Simulation summary

Q: What does HSE06+D3(BJ)//r2SCAN+rVV10 give for Cu4 on F-terminated α-Al$_2$O$_3$(0001) (bridging F density 15.3 nm⁻²) (lowest-energy structure found, unreacted with the surface) (remark: the same calculation in r2SCAN+rVV10 missed its lab check)?
A: The per-atom dissociation energy of the supported cluster into isolated adatoms is 1.28 eV, the E$_b$ = (E$_{slab}$ + n E$_{atom}$ − E$_{cluster}$/slab)/n is 1.51 eV and the fragmentation energy into adsorbed clusters of 2 and 2 atoms is 1.54 eV.